DFT results

Ti2CuIn (I4/mmm) was studied in r2SCAN meta-GGA, where its B0 equals 117 GPa.
Within r2SCAN meta-GGA, cobalt tantalate (P4_2/mnm) is found to have a B0 of 207 GPa.
Within r2SCAN meta-GGA, Li3Sc5O8 (R-3m) is found to have a B0 of 142 GPa.
ScCrBr6 (P-31c) was studied in r2SCAN+U+rVV10, where its B0 equals 17 GPa.
Within r2SCAN meta-GGA, Sr2Ti2As2OF2 (I4/mmm) is found to have a B0 of 81 GPa.
Pr2GeAs (Cmcm) was studied in r2SCAN meta-GGA, where its B0 equals 71 GPa.
Within r2SCAN meta-GGA, PbSi3 (P-4m2) is found to have a B0 of 69 GPa.
Within r2SCAN meta-GGA, Li13Ag3 (Amm2) is found to have a B0 of 20 GPa.
Within r2SCAN+rVV10, Sc6CoSb2 (P-62m) is found to have a B0 of 80 GPa.
NaReF6 (P4_2/mcm) was studied in r2SCAN meta-GGA, where its B0 equals 32 GPa.
CaThNb2O8 (C2) was studied in r2SCAN meta-GGA, where its B0 equals 126 GPa.
Within r2SCAN+rVV10, BaLu2Te4 (Pnma) is found to have a B0 of 46 GPa.
Within r2SCAN meta-GGA, BaAg8Al4 (I4/mmm) is found to have a B0 of 82 GPa.
TiNbSbO6 (P-1) was studied in r2SCAN meta-GGA, where its B0 equals 114 GPa.
Within r2SCAN meta-GGA, TaO (Pm-3m) is found to have a B0 of 283 GPa.
Gd3CuO6 (P-1) was studied in DFT (PBEsol), where its B0 equals 139 GPa.